DFT results

formula	space group	case	theory	result
Sn2F3Br	Cmcm	-	DFT-PBEsol	average ε∞ 4.546; directionally averaged long-wavelength refractive index 2.132
ScIn3O6	R3	constrained to the YIn3O6 lattice	HLE16	average ε∞ 4.194; directionally averaged long-wavelength refractive index 2.048; optical anisotropy Δn (ne − no) -0.061